| Compound | Case | Method | Remark | Transition level above valence band of amorphous Al2O3 (+2/+1) [eV] | Transition level below conduction band of amorphous Al2O3 (+2/+1) [eV] | Transition level above valence band of amorphous SiO2 (+2/+1) [eV] | Transition level below conduction band of amorphous SiO2 (+2/+1) [eV] |
|---|---|---|---|---|---|---|---|
| near-interfacial O_i defect in an a-Al₂O₃/a-SiO₂ stack | on the a-Al₂O₃ side, 5.5 Å from interface 2, bonds: 1 O at charge +2, 2 Al at charge -2 | DFT-HSE06 | one site in one model; the glass itself may hold the carrier; includes a wider rearrangement of the stack; not converged with the cell's size; an unsure charge correction; this method missed its lab check | 0.30 | 5.14 | 0.79 | 6.68 |